Calculated properties

Q: What does LAK give for orthorhombic Mg2GaSbN4 (space group Pmn21, #31)?
A: The calculated LAK band gap is 2.22 eV.